Calculated properties

Within DFT (r2SCAN), the (11-20) face of Hf2CSb in R-3m, #166 (thickness t = 10.1 Å) is found to have a specific surface energy of 1.72 J/m².
Within r²SCAN+D3(BJ)-ATM, substitutional vanadium on the Ti site (5-fold site) in Ti3SiO8 in Cm, #8 (1 out of 9) is found to have a M_tot per cell of 1 μ_B.
Within DFT-PBEsol, a neutral O interstitial (O_i) in MgMo2Si2 in P4/mbm, #127 (30-site supercell, all Δμ = 0 relative to the elemental phases) is found to have a ΔEf of -1.19 eV.
MgZn3Si4N8 in C2, #5 was studied in hybrid DFT (HSE06), where its formation energy referenced to the I-42d phases of ZnSiN2 and MgSiN2 equals -1.865 meV per atom.
Within hybrid DFT (HSE06), the (11-20) face of Cs2K2CdP2 in R-3m, #166 (thickness t = 5.8 Å) is found to have a theoretical bandgap energy of 0.97 eV.
Within HISS, a sheet of Mg2MnCl6 is found to have a conduction band minimum below the vacuum level of 2.50 eV.
Substitutional Au on the S site (AuS) (site 1 of 3) in hafnium trisulfide in P2_1/m, #11 (1 out of 24) was studied in rVV10 (remark: doubtful), where its M_tot per cell equals 0.333 μ_B and its highest spin magnetic moment among all atomic sites equals 0.120 μ_B.
V2Mo13 in P-1, #2 was studied in PET-OMAD-S (machine-learned potential), where its K0 equals 249 GPa.
Within DFT-PBEsol, LaZn4 in Cmcm, #63 is found to have a D(E) averaged from about 0.4 eV below to about 0.4 eV above EF of 0.619 states/eV per atom.
A neutral Co-on-Ru antisite in LaRuCoB2 in I-4m2 (25-atom cell) was studied in DFT (r2SCAN), where its average displacement of first-nearest-neighbor atoms away from the defect site equals -0.058 Å and its largest displacement of a host atom equals 0.060 Å.
The (11-20) surface of Sc4IrCoNi2 in R-3m (11.1 Å film) was studied in GAM, where its electron work function equals 3.61 eV.
Within DFT (r2SCAN), a (110) film of CrAl (about 11 Å thick) (remark: doubtful) is found to have a net spin moment of 0.27 μB per atom.